According to r²SCAN on r²SCAN+rVV10 geometries, a surface O atom (bonded to H and Si; 0.4 Å below the surface's top heavy atom; one of 4 alike) of amorphous SiO2 with 4.1 OH per nm² (remark: one small patch, and a learned potential made the glass; the surface is metastable, as it has a lower form) has a Bader charge of O (ground state) of -1.43 e, a Bader charge of O (with the core hole, counting its charge) of -0.95 e and a range of the initial-state O 1s shifts over the like atoms (highest less lowest) of 0.62 eV.
According to r2SCAN, the V_O-Mg_Al associate in alpha-Al2O3 (charge +1, atom: O with 3 Al at 1.80 to 1.95 Å and 1 Mg at 1.91 Å, 1.9 Å from the defect) has a Bader charge of O (ground state) of -1.65 e and a change in the Bader charge of O (from the perfect crystal) of 0.02 e.
According to r2SCAN, the V_In-W_In associate in InGaZnO4 (P2/m, No. 10) (Ga and Zn ordered in rows, charge 0, on the In site with 6 O at 2.15 to 2.21 Å and the In site with 6 O at 2.17 to 2.23 Å) has a Bader charge of O (one atom 3.6 Å from the defect's centre) of -1.29 e, a Bader charge of O (mean over 2 atoms 3.8 Å from the defect's centre) of -1.27 e, a Bader charge of In (one atom 4.2 Å from the defect's centre) of 1.95 e, a Bader charge of In (one atom 4.3 Å from the defect's centre) of 1.94 e and a Bader charge of In (one atom 4.8 Å from the defect's centre) of 1.94 e.
According to r²SCAN on r²SCAN+rVV10 geometries, a surface O atom (bonded to 3 Hf; 3.8 Å below the adsorbate-free surface's top heavy atom) beside intact adsorbed MoOCl4 on amorphous HfO2 with 6.7 OH groups/nm² (coverage 0.84 per nm²) (remark: one small patch, and a learned potential made the glass; at best metastable, as a reacted form is lower; a bond of the surface opens) has a Bader charge of O (ground state) of -1.28 e and a Bader charge of O (with the core hole, counting its charge) of -0.78 e.